Calculated properties

r²SCAN ΔSCF on r²SCAN+rVV10 geometries predicts that a C atom (in C3H10N, which has no bond to the surface; bonded to 2 H, N and C) of reacted HNEtMe (turned into C3H10N (with H from the slab, with no bond to the surface)) on OH-terminated α-quartz SiO$_{2}$(0001) with 9.7 OH nm⁻² as geminal silanols (at a coverage of 0.70/nm²) (remark: not checked against measurements; other products may be lower) has a core-level C 1s binding-energy shift (relative to C bonded to 2 H, N and C in gaseous HNEtMe) of 1.19 eV, an initial-state part of the C 1s shift (relative to C bonded to 2 H, N and C in gaseous HNEtMe) of 1.85 eV and a final-state (screening) part of the C 1s shift (relative to C bonded to 2 H, N and C in gaseous HNEtMe) of -0.66 eV.